[r²SCAN] amorphous InGaZnO₄, In atom (with a share of the trapped electrons; neighbours O at 2.13, 2.16, 2.26, 2.34 and 2.47 Å; nearest metal In at 2.96 Å; 3.86 Å from the defect) at an O vacancy holding one H (charge -1; as H on metal; the missing O was bonded to 3 In; nearest metals In at 1.9 Å, In at 2.0 Å, In at 2.2 Å, Zn at 3.0 Å and In at 3.1 Å) (remark: not checked against measurements; a learned potential made the glass; it may ionize in a larger cell; metals trap two of the electrons, and in HSE06 such forms are almost never as stable as charge +1; without the cell's charged background, about 0.2 eV higher per unit of positive charge; with the core hole its sign may differ): In 1s XPS binding energy shift (initial-state approximation) referenced to the mean of all In sites in the defect-free film = 0.42 eV, defect-induced initial-state shift in the In 1s binding energy of the same atom = -0.08 eV